Calculated properties

[HSE06] Nb₂MoGa₂ (100) [P4/mbm, no. 127], film 13.5 angstroms in thickness (remark: doubtful: it includes the strain energy of another functional's geometry): surface formation energy = 2.66 J m-2